| Compound | Space group | Functional | Enthalpy of formation [eV atom⁻¹] | measured |
|---|---|---|---|---|
| BiSb2As | R3m | r2SCAN+rVV10 | 0.03 | - |
| AlTaN2 | P63/mmc, no. 194 | r2SCAN | -1.38 | - |
| TiNb4WSn2 | P-4m2, no. 115 | r2SCAN | -0.16 | - |
| CsNaCaI3Br | Pnma, no. 62 | r2SCAN | -1.82 | - |
| LiGeTe2 | R-3m | r2SCAN+rVV10 | -0.41 | - |
| Zr5C4O | R-3m, no. 166 | r2SCAN | -1.39 | - |
| ordered Cs0.5K0.5InSb4 | Pmn21, no. 31 | r2SCAN+rVV10 | -0.30 | - |
| Sc4Co2Cd2In3 | P2/m, no. 10 | r2SCAN | -0.36 | - |
| WTeSe | P63mc, no. 186 | HSE06+D3 | -0.36 | - |
| L10 MnGa | P4/mmm, no. 123 | r2SCAN | -0.23 | - |
| LiAg3Ti2Se6 | P31m, no. 157 | r2SCAN+rVV10 | -0.80 | - |
| Ni4Be3Si2 | R-3m, no. 166 | PBEsol | -0.51 | - |
| Y4SbTe3 | Pm-3m, no. 221 | r2SCAN | -1.52 | - |
| V2MoO6 | P42/mnm, no. 136 | r2SCAN | -2.45 | - |
| thallium fluoride | Cmcm, no. 63 | rev-vdW-DF2 | -1.77 | TlF (Pbcm): formation enthalpy -325 kJ/mol, or -1.68 eV/atom (298 K) |
| MoPo2 | P63/mmc, no. 194 | r2SCAN+D4 | 0.02 | - |
| ScTeSe4 | C2/m, no. 12 | vdW-DF3-opt2 | -0.64 | - |
| PtV2Se6 | C2/m, no. 12 | r2SCAN+rVV10 | -0.63 | - |
| NiFeF4 | Cmmm, no. 65 | r2SCAN+U | -2.41 | - |
| CdZnBr4 | I41cd | r2SCAN+rVV10 | -0.98 | - |
| Cs3AlBi2 | Immm, no. 71 | r2SCAN+rVV10 | -0.47 | - |
| Y4ZrRuRhN | C2, no. 5 | r2SCAN | -0.85 | - |
| La7Te8 | Fm-3m, no. 225 | r2SCAN+rVV10 | -1.85 | - |
| CsRb2GaOS2 | P21/c | r2SCAN | -1.50 | - |